At the r2SCAN+rVV10//rev-vdW-DF2 level, cyclo[C(CH2CH3)CH2CH2CH2CH] adsorbed on the Ni-terminated (100) surface of δ-Ni2Si (lattice axes b < a < c) (remark: the same calculation in rev-vdW-DF2 missed its lab check) shows a ΔE_ads (negative for stable adsorption) of -1.88 eV and an energy of formation from CH4(g) and H2(g) of 4.77 eV.

At the HSE06-D3//r2SCAN+rVV10 level, atomic O adsorbed on amorphous Si2N2O with 1.7 NH2, 3.4 OH and 3.4 NH per nm² (coverage of 0.85 nm⁻²) (remark: not checked against measurements; one small patch, and a learned potential made the glass; the surface is metastable, as it has a lower form; a bond of the surface opens) shows a binding energy to the surface (negative if bound) of -3.29 eV and an E_ads (vs. ½ O2) of -0.57 eV.

At the r2SCAN+rVV10//rev-vdW-DF2 level, chd adsorbed on Si-terminated C49-TiSi2(021) (axes a < c < b) (chd: 1,3-cyclohexadiene) (remark: the same calculation in rev-vdW-DF2 missed its lab check) shows a ΔE_ads (negative for stable adsorption) of -1.58 eV and an energy of formation from CH4(g) and H2(g) of 5.82 eV.

According to rev-vdW-DF2, atomic bromine adsorbed on molybdenum (110) with bromine preadsorbed at 6.2 atoms/nm² (slab cell with a surface area of 1.12 nm²) (remark: this method missed its lab check on clean surfaces) has a ΔE_ads (negative for stable adsorption) of -3.73 eV and a weakening of adsorption relative to the clean surface (positive if weaker) of 0.33 eV.

According to optB88-vdW//rev-vdW-DF2, PF3 adsorbed on the Rh(111) surface precovered with 4.0 × 10^14 I atoms/cm² (slab cell with a surface area of 1.01 nm²) (remark: the same calculation in rev-vdW-DF2 missed its lab check on clean surfaces) has a ΔE_ads (negative for stable adsorption) of -1.74 eV and a weakening of adsorption relative to the clean surface (positive if weaker) of 0.07 eV.

According to HSE06-D3//r2SCAN+rVV10, CF adsorbate on non-crystalline HfO2 with an areal density of 6.7 OH groups per nm² (non-dissociative adsorption, θ = 0.84 nm⁻²) (remark: not checked against measurements; one small patch, and a learned potential made the glass; at best metastable, as a reacted form is lower in r2SCAN+rVV10; a bond of the surface opens) has a binding energy to the surface (negative if bound) of -2.58 eV.

At the r2SCAN+rVV10//rev-vdW-DF2 level, cyclo[CH2CH2CH2CH2CHCH] adsorbed on Ir(111) (remark: the same calculation in rev-vdW-DF2 missed its lab check) shows a ΔE_ads (negative for stable adsorption) of -1.71 eV and an energy of formation from CH4(g) and H2(g) of 4.20 eV.

According to r2SCAN+rVV10, 1,3-dimethylimidazol-2-ylidene adsorbed on 4H-SiC(0001), with one OH on each top Si atom (non-dissociative adsorption, θ = 1.02 nm⁻²) (remark: not checked against measurements; an idealized termination; at best metastable, as a reacted form is lower in r2SCAN+rVV10) has a binding energy to the surface (negative if bound) of -0.76 eV.

At the RPBE//rev-vdW-DF2 level, Ru(tmm)(CO)3 adsorbed on Al-terminated RuAl(100) precovered with 1.9 tmm per nm² (1.61 nm² cell, tmm: trimethylenemethane) (remark: the same calculation in rev-vdW-DF2 missed its lab check on clean surfaces) shows a ΔE_ads (negative for stable adsorption) of 0.17 eV and a weakening of adsorption relative to the clean surface (positive if weaker) of 0.43 eV.

At the r2SCAN+rVV10 level, HfCl4 bound to hydroxylated α-Al2O3(0001), areal density of bridging OH 15.3/nm² (non-dissociative adsorption, θ = 0.73 nm⁻²) (remark: not checked against measurements) shows a binding energy to the surface (negative if bound) of -2.66 eV.

According to CCSD(T)-corrected RPA+rSE//r2SCAN+rVV10, EtOH adsorbed on dried amorphous SiO2, with strained, exposed Si and 1.4 free OH per nm² (non-dissociative adsorption, θ = 0.69 nm⁻²) (remark: this method missed its lab check; one small patch, and a learned potential made the glass; the surface is metastable, as it has a lower form) has a binding energy to the surface (negative if bound) of -1.41 eV.

At the RPBE//rev-vdW-DF2 level, Cu(dmap)2 adsorbed on Al-terminated θ-CuAl2(001) precovered with 5.5 CH3 per nm² (1.83 nm² cell, dmap: 1-dimethylamino-2-propoxide) (remark: the same calculation in rev-vdW-DF2 missed its lab check on clean surfaces; the surface itself rearranges; the layer rearranges into a higher form than its reference, and a lower one may exist) shows a ΔE_ads (negative for stable adsorption) of -0.52 eV.